First-principles data

Formula, Case, Method, Remark, Result
"HfO2:Mg (Pca2₁, 3.12% cation-site substitution, 1.56% of O sites vacant for charge balance)", "epitaxially strained to the (111) plane of the polar phase at 0% biaxial strain, in its own lowest-energy orientation, single Hf31MgO63 SQS", r²SCAN+rVV10, -, CN_eff(Mg) 5.6; average first-shell bond length of Mg 2.105 Å; CN_eff(Hf) 6.7; average first-shell bond length of Hf 2.128 Å; CN_eff(O) 3.4; average first-shell bond length of O 2.127 Å
Mg-substituted m-phase ZrO2 (P21/c) with a Mg cation fraction of 3.12% and a compensating O-vacancy fraction of 1.56%, "epitaxially strained to the (111) plane of the polar phase at 0% biaxial strain, in its own lowest-energy orientation, single Zr31MgO63 SQS", r²SCAN+rVV10, the monoclinic phase is strongly distorted, CN_eff(Mg) 4.8; average first-shell bond length of Mg 2.083 Å; CN_eff(Zr) 6.2; average first-shell bond length of Zr 2.131 Å; CN_eff(O) 3.2; average first-shell bond length of O 2.132 Å
Mg-doped tetragonal (P42/nmc) Hf0.5Zr0.5O2 with Mg on 3.12% of cation sites and compensating vacancies on 1.56% of O sites, "epitaxially strained to the (001) plane of the polar phase at -1% biaxial strain, in its own lowest-energy orientation, single Zr16Hf15MgO63 SQS", r²SCAN+rVV10, -, CN_eff(Mg) 5.1; average first-shell bond length of Mg 2.092 Å; CN_eff(Hf) 6.6; average first-shell bond length of Hf 2.130 Å; CN_eff(Zr) 6.7; average first-shell bond length of Zr 2.150 Å